formula	space group	case	experimental value	method	remark	result
hexagonal yttrium telluride YTe	#194	-	-	r2SCAN, from the optical spectrum	-	free-carrier plasma energy 2.39 eV
tetragonal lithium calcium zinc fluoride Li8Ca3ZnF16	#129	-	-	r²SCAN	-	E_form -3.42 eV/atom
rhombohedral scandium rhodium hydride ScRh3H3	#160	-	-	r²SCAN	the magnetic order is undecided	total magnetic moment per atom 0.06 Bohr magnetons per atom
rhombohedral intermetallic NaLi5Sn2	#166	-	-	r²SCAN	-	width of the transparency window above the lowest plasmon 0.63 eV; width of the energy window where the principal components of Re ε differ in sign 0.00 eV; CIELAB chroma 54; lightness L* 42; CIELAB a* 44; CIELAB b* -31
tetragonal sodium molybdenum selenide Na2MoSe4	#121	-	-	r²SCAN	-	total magnetic moment per atom 0.00 Bohr magnetons per atom
YGaSe3	Cmc21	-	-	a calculation of effective masses (r2SCAN on HSE06+D3's structure, without spin-orbit coupling)	-	mean hole effective mass mh* 0.74 m_e; electron DOS mass 0.53 m_e; m*e along the lightest axis 0.21 m_e; heaviest principal electron mass 1.67 m_e; vertical energy gap from the conduction band edge to the next band up 0.14 eV; DOS effective mass md* for holes 0.86 m_e
hexagonal RhSeCl	#186	-	-	r2SCAN+rVV10	-	total magnetic moment per atom 0.00 Bohr magnetons per atom
monoclinic technetium copper silicide Tc7CuSi13	#9	-	-	r²SCAN	-	mass density 6.38 g/cm3; energy relative to competing phases 95 meV per atom; cohesive energy 5.59 eV/atom
Sc3BN	P3m1	-	-	r²SCAN	-	total magnetic moment per atom 0.00 Bohr magnetons per atom
rock salt YBi	#225	-	-	r²SCAN	-	ρ(300 K) for 8 nm × 8 nm wire from r2SCAN 98.9 micro-ohm cm
PdAuAl4	I41/amd	-	-	r²SCAN	-	width of the transparency window above the lowest plasmon 0.00 eV; width of the energy window where the principal components of Re ε differ in sign 0.00 eV; CIELAB chroma 58; lightness L* 88; CIELAB a* 2; CIELAB b* 58
hexagonal sodium tin nitride NaSnN	#186	-	-	HSE	-	calculated direct band gap 2.11 eV
CaAg2Cl4	Cmmm	-	-	r2SCAN+rVV10	-	E_form -1.56 eV/atom
tetragonal Li5VOF5	#123	-	-	HSE	-	E_form -2.92 eV/atom
cubic zirconium mercury nitride Zr3HgN	#221	-	-	r²SCAN	-	mass density 9.00 g/cm3; cohesive energy 5.41 eV/atom; density of states at the Fermi level 0.622 per eV per atom
monoclinic mercury tungsten oxide Hg2WO4	#13	-	-	r²SCAN	-	total magnetic moment per atom 0.00 Bohr magnetons per atom
trigonal Si5N7	#147	-	-	r²SCAN	-	average volume per atom 10.2 A^3/atom
monoclinic strontium lanthanum bromide SrLaBr5	#11	-	-	HSE	-	calculated direct band gap 4.09 eV
cotunnite-type SnCl2	#62	-	formation enthalpy -325.1 kJ/mol (298 K)	rev-vdW-DF2	-	E_form -1.19 eV/atom
hexagonal magnesium nickel aluminum silicide Mg3NiAl3Si2	#189	-	-	r²SCAN	-	calculated band gap 0.00 eV
1T-GeI2	-	-	formation enthalpy -92 kJ/mol (298 K)	r2SCAN+D4	-	E_form -0.31 eV/atom
CuScS2	P3m1	temperature: 300	-	Boltzmann equation in r2SCAN	-	isotropic average of the lattice thermal conductivity tensor at 300 K (Boltzmann transport, r2SCAN meta-GGA) 4.42 W m⁻¹ K⁻¹; r2SCAN BTE coherent share of κ_lat at 300 K 4 %
tetragonal LiOH	#129	-	-	the Bethe-Salpeter equation for an X-ray absorption spectrum (on r2SCAN's bands)	-	BSE absorption cross-section at the first Li K-edge peak 3.180 Mb
tetragonal yttrium telluride YTe2	#129	-	-	GGA-PBEsol	-	phonon-limited resistivity along the most conductive direction at 300 K 19.80 micro-ohm cm; ratio of the resistivity along the least conductive direction to that along the most conductive 25.69; resistivity due to phonon scattering at 77 K, calculated with Ziman's formula 6.23 micro-ohm cm; phonon-limited temperature coefficient of resistivity α (300 K) 0.34 % per K; τ_Drude(300 K) 6.9 fs; plasma frequency (PBEsol) 4.95 eV
Sn2SeBr2	R-3m	-	-	r2SCAN+rVV10	-	mass density 5.11 g/cm3; energy relative to competing phases 63 meV per atom; cohesive energy 3.15 eV/atom
rhombohedral magnesium hydride MgH2	#146	-	-	HSE	-	calculated direct band gap 5.28 eV
Mg2Hg2In	I4mm	-	-	r2SCAN, for the best-conducting or the mean polarisation	-	energy ħω_pl of the lowest plasma resonance (highest-conductivity or mean polarisation) 10.07 eV
monoclinic Li9Zn2P2F7	#6	-	-	r²SCAN	-	mass density 3.07 g/cm3; energy relative to competing phases 30 meV per atom; cohesive energy 3.89 eV/atom
marcasite-type RuTe2	Pnnm	temperature: 300	-	r²SCAN	-	max. principal κL (300 K, BTE, r2SCAN) 26.35 W m⁻¹ K⁻¹; worst-direction phonon thermal conductivity kph at 300 K (Boltzmann transport, r2SCAN) 21.17 W m⁻¹ K⁻¹; max-to-min anisotropy ratio of the phonon thermal conductivity at 300 K from r²SCAN BTE calculations 1.24; κL (avg., isotopically pure, 300 K, r2SCAN-BTE) 26.82 W m⁻¹ K⁻¹; r2SCAN Boltzmann-equation mean phonon linewidth relative to frequency at 300 K 0.2 %; r2SCAN BTE coherent share of κ_lat at 300 K 0.0 %
trigonal Zr4ONCl4	#164	-	-	vdW-DF3-opt2	-	mass density 5.00 g/cm3; energy relative to competing phases 98 meV per atom; density of states at the Fermi level 0.40 per eV per atom
LiTaMoO6	P21/c	gap: G0W0, wavelength: 285, thickness: 500	-	r2SCAN with independent particles and G0W0's gap, at long wavelengths	-	index of refraction n(λ → ∞) at the independent-particle level 2.35; static birefringence Δn (IPA) 0.033
LuZrF7	P21	-	-	HSE	-	calculated band gap 8.38 eV